Calculated properties

formula  symmetry  functional  result
Cs2Ag2TiSe4  C222  r2SCAN+rVV10  electric field gradient V_zz at Cs -5.19 ×10²¹ V/m²; cesium electric field gradient (EFG) asymmetry parameter 0.57; magnitude of e²qQ/h at the Cs site 0.431 MHz; highest zero-field quadrupole resonance frequency of the Cs nuclei 0.089 MHz; electric field gradient V_zz at Ti -1.30 ×10²¹ V/m²; titanium electric field gradient (EFG) asymmetry parameter 0.06
CuSb2  Pnnm  r2SCAN  electric field gradient V_zz at Cu 0.76 ×10²¹ V/m²; copper electric field gradient (EFG) asymmetry parameter 0.26; magnitude of e²qQ/h at the Cu site 4.03 MHz; highest zero-field quadrupole resonance frequency of the Cu nuclei 2.04 MHz; electric field gradient V_zz at Sb 7.39 ×10²¹ V/m²; antimony electric field gradient (EFG) asymmetry parameter 0.59
SrNi6Ga12  R-3m  r2SCAN  electric field gradient V_zz at Sr -1.22 ×10²¹ V/m²; strontium electric field gradient (EFG) asymmetry parameter 0.00; magnitude of e²qQ/h at the Sr site 9.00 MHz; highest zero-field quadrupole resonance frequency of the Sr nuclei 1.50 MHz; electric field gradient V_zz at Ni -0.92 ×10²¹ V/m²; nickel electric field gradient (EFG) asymmetry parameter 0.50
Eu2(C2O4)(HPO3)2·4H2O  P-1  r2SCAN  electric field gradient V_zz at C 3.83 ×10²¹ V/m²; carbon electric field gradient (EFG) asymmetry parameter 0.29; electric field gradient V_zz at P 2.46 ×10²¹ V/m²; phosphorus electric field gradient (EFG) asymmetry parameter 0.84